| Crystal | Space group | Case | Method | Remark | Result | measured |
|---|---|---|---|---|---|---|
| Ba₄Mg₂BiAsSb₂ | Pm, monoclinic | - | HSE12s | - | computed minimum direct energy gap 0.986 eV | - |
| SrSbAsO₆ | P312, trigonal | - | rev-vdW-DF2 | doubtful: it includes the strain energy of another functional's geometry | formation energy -1.98 eV/atom | - |
| Zr2Mo3Ir | R-3m | - | PET-MAD-S 1.6 (machine-learned potential) | - | minimum optical phonon frequency ω_min at the Γ point (imaginary modes negative) 87.27 cm^-1 | - |
| Ca₂ZnGa₃Al₄ | P4̄m2, tetragonal | - | r2SCAN meta-GGA | - | density ρ 3.894 g cm⁻³; mean distance to the closest neighbouring atom 2.683 Å; a-axis lattice constant 4.247 Å; lattice constant c 10.94 Å; average of the 16 shortest interatomic distances from the Ca site 3.357 Å | - |
| NiCu₄ | I4/m, tetragonal | in the unit cell of PdCu₄ | DFT (PBEsol) | without LO-TO splitting | ω_max(Γ) 208 cm^-1 | - |
| chalcopyrite CdGeP2 | I-42d | - | DFT (PBEsol) | - | computed energy gap 0.81 eV | band gap 1.8 eV (0 K) |
| In2Al2P3As | R3m | +1.5% biaxial strain in the (0001) plane | HSE06 hybrid DFT | - | computed minimum direct energy gap 1.613 eV; energy relative to the unstrained structure 5.195 meV per atom; mean in-plane stress (negative in compression) 2.300 GPa | - |
| HfTa₂V₃C₆ | P4mm, tetragonal | - | SCAN+rVV10 | doubtful: it includes the strain energy of another functional's geometry | formation energy -0.58 eV/atom | - |
| TaNiAl | Imma, orthorhombic | in the unit cell of TaAgAl | DFT (PBEsol) | without LO-TO splitting | ω_max(Γ) 438 cm^-1 | - |
| LiAgAlGaS4 | I-4 | - | DFT (PBEsol) | - | formation energy -0.89 eV/atom | - |
| Hg₃MoN₄ | Pmn2₁, orthorhombic | - | DFT (PBEsol) | - | formation energy 0.50 eV/atom | - |
| C3BrN | P21/m | - | BEEF-vdW | - | computed energy gap 3.81 eV | - |
| P4SeTe5 | C2/m | - | DFT (PBEsol) | - | formation energy 0.13 eV/atom | - |
| Rh₄NiIrAl₆ | I4/mmm, tetragonal | - | PET-OMat-S (machine-learned potential) | - | bulk modulus K 188 GPa | - |
| MnCdSe2 | R-3m | on the lattice of MnHgSe2 | HSE06 hybrid DFT | - | computed energy gap 0.00 eV | - |
| Fe₂NiSi | Imm2, orthorhombic | - | HSE06 hybrid DFT | - | volume per atom 11.3 Å³/atom | - |
| Co₃In₂B₂ | Cmmm, orthorhombic | - | r2SCAN+rVV10 | - | N(E) within ~0.2 eV of E_F 0.303 states/eV per atom; spin polarisation near the Fermi level -15.52 %; highest spin moment of any atom 1.205 μ_B | - |
| cobalt monoboride | Pnma, orthorhombic | under +4.5% shear between [001] and [010] | HSE06 hybrid DFT | - | computed energy gap 0.00 eV | unstrained CoB (Pnma): band gap 0 eV (a metal, no gap) |
| Mg₂HgZnSeTe₃ | Cm, monoclinic | - | r2SCAN meta-GGA | - | volume per atom 31.1 Å³/atom | - |
| Sr2YAgSe4 | P2/m | at 8 GPa | r2SCAN meta-GGA | - | longest Y–X distance (X = first-shell neighbor) 2.819 Å; relative volume change -10.92 % | - |
| GeSi₅C₆ | P4̄m2, tetragonal | - | r2SCAN meta-GGA | doubtful | κ_L,c(300 K) 119.2 W m-1 K-1 | - |
| Cs₂MoOBr₅ | I4mm, tetragonal | in the unit cell of Cs₂MoOCl₅ | r2SCAN meta-GGA | - | highest spin moment of any atom 0.471 μ_B | - |
| manganese aluminum | P4/mmm, tetragonal | at a pressure of 15 GPa | BEEF-vdW | doubtful: the cells may differ in a second way, such as a distortion that only some of them made, so their differences needn't come from the stated change | N(E) within ~0.2 eV of E_F 1.029 states/eV per atom; ⟨v_F⟩ 2.701 10⁵ m/s | - |
| AgIn₂Ga₃S₄Se₄ | P2, monoclinic | - | HSE06 hybrid DFT | - | highest Γ-point phonon frequency of the simulation cell 348.1 cm^-1; AgIn₅S₄Se₄–AgGa₅S₄Se₄ mixing energy (P4̄2m endmembers as reference) 10.33 meV per atom | - |